Calculated properties

compound & symmetry & method & remark & total magnetic moment per atom [Bohr magnetons per atom] \\
\hline
Hf₃Pd₄Sn₄ & P-43m & r²SCAN & - & 0.00 \\
FeNbCl₆ & C2 & r2SCAN+U & the magnetic order is undecided & 0.38 \\
NaBa3NbO6 & R-3c & r2SCANh & - & 0.00 \\
Cr2F5 & C2/m & r2SCAN+U & - & 1.00 \\
Cs2ZnClF3 & Pnma & r²SCAN & - & 0.00 \\
Na₂HgF₆ & P-31m & r²SCAN & - & 0.00 \\
Co2FeO3F & C2/m & r2SCAN+U+rVV10 & - & 0.71 \\
Tl2CuBeF6 & P21/m & r²SCAN & - & 0.10 \\
Cs3Al2F9 & R3m & r²SCAN & - & 0.00 \\
MgCdSe₂ & Pmc2₁ & r2SCANh & - & 0.00 \\
CaAuSb & P6₃mc & r²SCAN & - & 0.00 \\
hexagonal CsCdBr₃ & - & r²SCAN & - & 0.00 \\
AsSeI & R-3m & optB86b-vdW & - & 0.00 \\
CaRu2 & P63/mmc & GGA-PBEsol & - & 0.00 \\
Ba₅La₃As₆ & R3 & r²SCAN & - & 0.03 \\
MnOF & P4₁2₁2 & r2SCAN+U & - & 1.33 \\
Ce₂NiN₃ & Immm & r²SCAN & - & 0.00 \\
LaMnO3 & Pm-3m & r²SCAN & - & 0.80 \\
Lu₂SbS₃I₃ & P2₁/m & r2SCAN+D4 & - & 0.00 \\
K₄MgTe₃O₁₂ & P1 & r²SCAN & - & 0.00 \\
ScAl(OH)₆ & Pc & r2SCAN+rVV10 & - & 0.00 \\
ThMn₂C & P4/nmm & r2SCAN+rVV10 & the magnetic order is undecided & 0.00 \\
Cs₂AgBiBr₆ double perovskite & - & rev-vdW-DF2 & - & 0.00 \\
KB₂C & I4/mmm & r²SCAN & - & 0.00 \\
LiMnMo₂O₈ & P-1 & r2SCAN+U & - & 0.00 \\
Rb2S2 & Immm & r2SCAN+rVV10 & - & 0.00 \\
NaAsF₄ & P2₁2₁2 & r²SCAN & - & 0.00 \\
Ti₂CoAu₂ & I4/mmm & r²SCAN & - & 0.00 \\
Na2AuSbS4 & I-42m & r²SCAN & - & 0.00 \\
La₂Ni₁₂Zn₅ & R32 & r²SCAN & - & 0.00 \\
Tl₂Te & P-3m1 & r2SCAN+rVV10 & - & 0.00 \\
BeGaAsTe & P3m1 & r2SCAN+rVV10 & - & 0.00 \\